Simulation summary

r2SCAN + spin-orbit coupling predicts that hole carriers in ZnBaGe [P6_3/mmc, no. 194] (remark: The undoped crystal's own electrons and holes change the coefficient by 10 μV/K or more up to 10²¹ per cm³ at 300 K, up to 10²¹ at 600 K and up to 10²¹ at 900 K, and the second set's often at heavier doping and lower temperature too. Those values, of which some even have their sign reversed, hang on the overlap, and on giving electrons and holes the same relaxation time. r2SCAN can close a real gap. HSE06 gives these bands no gap) has a thermoelectric power (TEP) at 600 K with doping of 1e+18 per cubic centimetre of -3 μV/K, a thermoelectric power (TEP) at 600 K with doping of 1e+19 per cubic centimetre of -3 μV/K and a thermoelectric power (TEP) at 600 K with doping of 1e+20 per cubic centimetre of -2 μV/K. HSE06 + spin-orbit coupling predicts that negative charge carriers (e⁻) in c-titanium disulfide has a thermoelectric power (TEP) at 600 K with doping of 1e+18 per cubic centimetre of -88 μV/K. r2SCAN + spin-orbit coupling gives negative charge carriers (e⁻) in ordered MgTe0.8Se0.2 [P3m1, no. 156] a thermoelectric power (TEP) at 600 K with doping of 1e+18 per cubic centimetre of -406 μV/K, a thermoelectric power (TEP) at 600 K with doping of 1e+19 per cubic centimetre of -209 μV/K and a thermoelectric power (TEP) at 600 K with doping of 1e+20 per cubic centimetre of -45 μV/K. r2SCAN + spin-orbit coupling predicts that hole carriers in ordered Bi2Te2.5Se0.5 [C2/m, no. 12] (remark: The undoped crystal's own electrons and holes change the coefficient by 10 μV/K or more up to 10²¹ per cm³ at 300 K, up to 10²¹ at 600 K and up to 10²¹ at 900 K, and the second set's often at heavier doping and lower temperature too. Those values, of which some even have their sign reversed, hang on the overlap, and on giving electrons and holes the same relaxation time. r2SCAN can close a real gap. HSE06 gives these bands no gap) has a thermoelectric power (TEP) at 600 K with doping of 1e+21 per cubic centimetre of 23 μV/K. HSE06 + spin-orbit coupling predicts that negative charge carriers (e⁻) in CsCl-type cesium auride has a thermoelectric power (TEP) at 600 K with doping of 1e+21 per cubic centimetre of -45 μV/K. HSE06 + spin-orbit coupling predicts that negative charge carriers (e⁻) in Sn2Mg2Ba [P4/nmm, no. 129] has a thermoelectric power (TEP) at 600 K with doping of 1e+18 per cubic centimetre of 3 μV/K, a thermoelectric power (TEP) at 600 K with doping of 1e+19 per cubic centimetre of 3 μV/K and a thermoelectric power (TEP) at 600 K with doping of 1e+20 per cubic centimetre of 3 μV/K. r2SCAN + spin-orbit coupling predicts that hole carriers in δ-bismuth triborate has a thermoelectric power (TEP) at 600 K with doping of 1e+18 per cubic centimetre of 785 μV/K, a thermoelectric power (TEP) at 600 K with doping of 1e+19 per cubic centimetre of 587 μV/K, a thermoelectric power (TEP) at 600 K with doping of 1e+20 per cubic centimetre of 389 μV/K and a thermoelectric power (TEP) at 600 K with doping of 1e+21 per cubic centimetre of 197 μV/K. HSE06 + spin-orbit coupling predicts that hole carriers in GaInCu2Se4 [I-42m, no. 121] has a thermoelectric power (TEP) at 600 K with doping of 1e+18 per cubic centimetre of 611 μV/K, a thermoelectric power (TEP) at 600 K with doping of 1e+19 per cubic centimetre of 414 μV/K, a thermoelectric power (TEP) at 600 K with doping of 1e+20 per cubic centimetre of 231 μV/K and a thermoelectric power (TEP) at 600 K with doping of 1e+21 per cubic centimetre of 103 μV/K. HSE06 + spin-orbit coupling gives negative charge carriers (e⁻) in ordered Ba0.5Ca0.5O [Pnma, no. 62] a thermoelectric power (TEP) at 600 K with doping of 1e+18 per cubic centimetre of -548 μV/K, a thermoelectric power (TEP) at 600 K with doping of 1e+19 per cubic centimetre of -351 μV/K, a thermoelectric power (TEP) at 600 K with doping of 1e+20 per cubic centimetre of -168 μV/K and a thermoelectric power (TEP) at 600 K with doping of 1e+21 per cubic centimetre of -63 μV/K. r2SCAN + spin-orbit coupling gives negative charge carriers (e⁻) in naldrettite (Pd2Sb) (remark: The undoped crystal's own electrons and holes change the coefficient by 10 μV/K or more up to 10²¹ per cm³ at 300 K, up to 10²¹ at 600 K and up to 10²¹ at 900 K, and the second set's often at heavier doping and lower temperature too. Those values, of which some even have their sign reversed, hang on the overlap, and on giving electrons and holes the same relaxation time. HSE06 gives these bands no gap) a thermoelectric power (TEP) at 600 K with doping of 1e+20 per cubic centimetre of 2 μV/K and a thermoelectric power (TEP) at 600 K with doping of 1e+21 per cubic centimetre of 3 μV/K. r2SCAN + spin-orbit coupling gives hole carriers in lisiguangite (PtCuBiS3) (remark: The undoped crystal's own electrons and holes change the coefficient by 10 μV/K or more up to 10¹⁹ per cm³ at 600 K and up to 10²⁰ at 900 K, and the second set's often at heavier doping and lower temperature too. Those values, of which some even have their sign reversed, hang on the gap, and on giving electrons and holes the same relaxation time. r2SCAN usually makes a gap too narrow) a thermoelectric power (TEP) at 600 K with doping of 1e+18 per cubic centimetre of 53 μV/K. r2SCAN + spin-orbit coupling gives negative charge carriers (e⁻) in Na6Ge2S7 [C2/c, no. 15] a thermoelectric power (TEP) at 600 K with doping of 1e+21 per cubic centimetre of -14 μV/K. HSE06 + spin-orbit coupling gives hole carriers in CaSr2AsN [Imma, no. 74] a thermoelectric power (TEP) at 600 K with doping of 1e+18 per cubic centimetre of 505 μV/K, a thermoelectric power (TEP) at 600 K with doping of 1e+19 per cubic centimetre of 314 μV/K, a thermoelectric power (TEP) at 600 K with doping of 1e+20 per cubic centimetre of 163 μV/K and a thermoelectric power (TEP) at 600 K with doping of 1e+21 per cubic centimetre of 86 μV/K. r2SCAN + spin-orbit coupling predicts that negative charge carriers (e⁻) in diindium pentatelluride(I) (remark: The undoped crystal's own electrons and holes change the coefficient by 10 μV/K or more up to 10¹⁸ per cm³ at 900 K, and the second set's often at heavier doping and lower temperature too. Those values hang on the gap, and on giving electrons and holes the same relaxation time. r2SCAN usually makes a gap too narrow. HSE06 gives these bands a gap of 1.22 eV) has a thermoelectric power (TEP) at 600 K with doping of 1e+21 per cubic centimetre of -53 μV/K. HSE06 + spin-orbit coupling predicts that hole carriers in ZnCu2GeSe2S2 [Fmm2, no. 42] has a thermoelectric power (TEP) at 600 K with doping of 1e+18 per cubic centimetre of 582 μV/K, a thermoelectric power (TEP) at 600 K with doping of 1e+19 per cubic centimetre of 386 μV/K, a thermoelectric power (TEP) at 600 K with doping of 1e+20 per cubic centimetre of 212 μV/K and a thermoelectric power (TEP) at 600 K with doping of 1e+21 per cubic centimetre of 117 μV/K. HSE06 + spin-orbit coupling gives hole carriers in CsAlF4·2H2O [C2/c, no. 15] (remark: The holes are so heavy that they may hop rather than move in bands, which the calculation assumes) a thermoelectric power (TEP) at 600 K with doping of 1e+18 per cubic centimetre of 820 μV/K, a thermoelectric power (TEP) at 600 K with doping of 1e+19 per cubic centimetre of 622 μV/K, a thermoelectric power (TEP) at 600 K with doping of 1e+20 per cubic centimetre of 424 μV/K and a thermoelectric power (TEP) at 600 K with doping of 1e+21 per cubic centimetre of 225 μV/K. HSE06 + spin-orbit coupling predicts that negative charge carriers (e⁻) in Ag4P2S7 [C2/c, no. 15] has a thermoelectric power (TEP) at 600 K with doping of 1e+21 per cubic centimetre of -75 μV/K. HSE06 gives electrons in TlDyS2 [R-3m] a thermoelectric power (TEP) at 600 K with doping of 1e+18 per cubic centimetre of -679 μV/K, a thermoelectric power (TEP) at 600 K with doping of 1e+19 per cubic centimetre of -481 μV/K, a thermoelectric power (TEP) at 600 K with doping of 1e+20 per cubic centimetre of -285 μV/K and a thermoelectric power (TEP) at 600 K with doping of 1e+21 per cubic centimetre of -118 μV/K. r2SCAN + spin-orbit coupling predicts that negative charge carriers (e⁻) in jeremejevite (Al6B5O15F3) has a thermoelectric power (TEP) at 600 K with doping of 1e+21 per cubic centimetre of -21 μV/K. HSE06 + spin-orbit coupling predicts that holes in PdSO3 [P21/m] has a thermoelectric power (TEP) at 600 K with doping of 1e+18 per cubic centimetre of 693 μV/K, a thermoelectric power (TEP) at 600 K with doping of 1e+19 per cubic centimetre of 495 μV/K, a thermoelectric power (TEP) at 600 K with doping of 1e+20 per cubic centimetre of 299 μV/K and a thermoelectric power (TEP) at 600 K with doping of 1e+21 per cubic centimetre of 127 μV/K. r2SCAN + spin-orbit coupling gives negative charge carriers (e⁻) in Sn3Bi2Te2S4 [R-3m, no. 166] (remark: The undoped crystal's own electrons and holes change the coefficient by 10 μV/K or more up to 10¹⁹ per cm³ at 300 K, up to 10¹⁹ at 600 K and up to 10²⁰ at 900 K, and the second set's often at heavier doping and lower temperature too. Those values, of which some even have their sign reversed, hang on the gap, and on giving electrons and holes the same relaxation time. r2SCAN usually makes a gap too narrow. HSE06 gives these bands a gap of 0.12 eV) a thermoelectric power (TEP) at 600 K with doping of 1e+19 per cubic centimetre of -3 μV/K. HSE06 + spin-orbit coupling gives hole carriers in rubidium metavanadate [Pbcm, no. 57] (remark: The holes are so heavy that they may hop rather than move in bands, which the calculation assumes) a thermoelectric power (TEP) at 600 K with doping of 1e+18 per cubic centimetre of 859 μV/K, a thermoelectric power (TEP) at 600 K with doping of 1e+19 per cubic centimetre of 660 μV/K, a thermoelectric power (TEP) at 600 K with doping of 1e+20 per cubic centimetre of 462 μV/K and a thermoelectric power (TEP) at 600 K with doping of 1e+21 per cubic centimetre of 264 μV/K. HSE06 + spin-orbit coupling predicts that hole carriers in thallium hexachloroplatinate [Fm-3m, no. 225] has a thermoelectric power (TEP) at 600 K with doping of 1e+18 per cubic centimetre of 802 μV/K, a thermoelectric power (TEP) at 600 K with doping of 1e+19 per cubic centimetre of 604 μV/K, a thermoelectric power (TEP) at 600 K with doping of 1e+20 per cubic centimetre of 405 μV/K and a thermoelectric power (TEP) at 600 K with doping of 1e+21 per cubic centimetre of 207 μV/K. HSE06 + spin-orbit coupling gives hole carriers in copper gallium telluride [P3m1, no. 156] a thermoelectric power (TEP) at 600 K with doping of 1e+18 per cubic centimetre of -30 μV/K, a thermoelectric power (TEP) at 600 K with doping of 1e+19 per cubic centimetre of -20 μV/K, a thermoelectric power (TEP) at 600 K with doping of 1e+20 per cubic centimetre of 54 μV/K and a thermoelectric power (TEP) at 600 K with doping of 1e+21 per cubic centimetre of 45 μV/K.